Simulation summary

At the DFT-PBEsol level, cadmium-doped wurtzite ZnO (8.33% of cation sites) ((0001) film, ε_xx = ε_yy = +1%, single SQS cell (Zn₄₄Cd₄O₄₈)) (remark: not checked against measurements) shows a lattice constant a of 3.292 Å and a lattice constant c of 5.196 Å.
According to DFT-PBEsol, polar orthorhombic ZrO₂ whose cation sites are 3.12% Y and 3.12% Gd, with 1.56% of the O sites vacant to compensate (σ = 0, single SQS configuration, Zr₃₀YGdO₆₃) (remark: not checked against measurements) has a lattice constant a of 5.268 Å, a lattice constant b of 5.066 Å and a lattice constant c of 5.100 Å.